DFT results

compound  case  functional  remark  quadrupole coupling C_Q of ¹⁷O [MHz]
underdense amorphous InGaZnO4 of density 5.24 g/cm³  O atom (bonded to 1 In, 1 Ga and 1 Zn; 2.72 Å from the defect) at an O vacancy holding one H (charge +1; as H on metal; the missing O was bonded to 1 In and 2 Zn; nearest metals Zn at 1.8 Å, In at 2.2 Å, Zn at 2.9 Å, Ga at 3.1 Å and Ga at 3.2 Å)  HSE06 on r²SCAN geometries  such values missed their lab check; a learned potential made the glass  3.32